Formula & System & Functional & Remark & Result \\
\hline
amorphous phase of In-Ga-Zn-O with 1:2:1 cation stoichiometry & Ga atom (neighbours O at 1.82, 1.85, 1.88 and 1.91 Å; nearest metal Ga at 2.74 Å), no defects, quench #1 & HSE06 ΔSCF on r²SCAN geometries & not checked against measurements; a learned potential made the glass & core-level Ga 2p binding-energy shift (relative to its element's mean in the defect-free film) 0.08 eV \\
glassy Ga$_2$O$_3$ & Ga atom (neighbours O at 1.86, 1.88, 1.89, 1.93 and 2.06 Å; nearest metal Ga at 2.88 Å), no defects, quench #2 & LAK ΔSCF on r²SCAN geometries & not checked against measurements; a learned potential made the glass & core-level Ga 2p binding-energy shift (relative to its element's mean in the defect-free film) -0.21 eV \\
GaAs & H-O pair ($\mathrm{H_{i}}$–$\mathrm{O_{As}}$), charge +2, atom: Ga with 1 O at 2.05 Å and 3 As at 2.42 to 2.50 Å, 2.1 Å from the defect & r²SCAN ΔSCF & such values missed their lab check, which had only other elements; one k-point can split like atoms by about 0.3 eV & core-level Ga 2p binding-energy shift (relative to the perfect crystal) 0.88 eV; initial-state part of the Ga 2p shift (relative to the perfect crystal) 0.68 eV; final-state (screening) part of the Ga 2p shift (relative to the perfect crystal) 0.20 eV \\
amorphous In-Ga-Zn oxide (In:Ga:Zn = 2:3:1) & Ga atom (neighbours O at 1.83, 1.85, 1.86 and 1.90 Å; nearest metal Ga at 2.97 Å), defect-free, quenched sample 1 & LAK ΔSCF on r²SCAN geometries & not checked against measurements; a learned potential made the glass & core-level Ga 2p binding-energy shift (relative to its element's mean in the defect-free film) 0.28 eV \\
amorphous Ga-Zn mixed oxide with a molar Ga-to-Zn ratio of 5:1 & Ga atom (with a share of the trapped electrons; neighbours O at 1.88, 1.92 and 1.94 Å; nearest metal Ga at 2.41 Å; 3.23 Å from the defect) at interstitial H (charge -1; as a hydroxyl; nearest metals Ga at 2.3 Å, Ga at 2.4 Å, Ga at 2.4 Å, Ga at 2.9 Å and Ga at 3.0 Å) & HSE06 ΔSCF on r²SCAN geometries & not checked against measurements; a learned potential made the glass; metals trap two of the electrons, and in HSE06 such forms are almost never as stable as charge +1; without the cell's charged background, about 0.2 eV higher per unit of positive charge & core-level Ga 2p binding-energy shift (relative to its element's mean in the defect-free film) -0.64 eV \\
amorphous SiO2 on amorphous InGaZnO4 & Ga atom (bonded to 4 O at 1.83 to 1.90 Å; 2.4 Å from the defect's centre; 6.0 Å into the amorphous InGaZnO4 from the interface) at an O vacancy with added H (charge +3; 6.3 Å into the amorphous InGaZnO4 from the interface) in a stack & r²SCAN ΔSCF on HSE06 geometries & atoms' shifts narrowly missed their lab check; one small model of the interface; includes a wider rearrangement of the stack; atoms move off their sites; the passivant doesn't stay bonded at the defect & core-level Ga 2p binding-energy shift (relative to the same atom without the defect) 0.91 eV \\
low-density a-InGaZnO$_4$ model with ρ = 5.53 g·cm⁻³ & Ga atom (neighbours O at 1.76, 1.88, 1.88 and 1.90 Å; nearest metal Ga at 2.97 Å), no defects, quench #5 & r²SCAN ΔSCF & not checked against measurements; a learned potential made the glass & core-level Ga 2p binding-energy shift (relative to its element's mean in the defect-free film) -0.16 eV \\
GaP & P-site vacancy ($\mathrm{V_{P}}$), charge -1, atom: Ga with 4 P at 2.34 to 2.38 Å, 4.6 Å from the defect & r²SCAN ΔSCF & such values missed their lab check, which had only other elements & core-level Ga 2p binding-energy shift (relative to the perfect crystal) -0.35 eV; initial-state part of the Ga 2p shift (relative to the perfect crystal) -0.33 eV; final-state (screening) part of the Ga 2p shift (relative to the perfect crystal) -0.02 eV \\